| formula | symmetry | theory | V<sub>zz</sub>(V) [×10²¹ V/m²] | V-site field-gradient asymmetry parameter | V quadrupolar coupling constant C<sub>Q</sub> (absolute value) [MHz] | highest V NQR frequency [MHz] | V<sub>zz</sub>(Pd) [×10²¹ V/m²] | Pd-site field-gradient asymmetry parameter |
|---|---|---|---|---|---|---|---|---|
| V3Rh5Pd | P63/mcm | r2SCAN | 2.79 | 0.36 | 3.51 | 0.742 | -3.80 | 0.00 |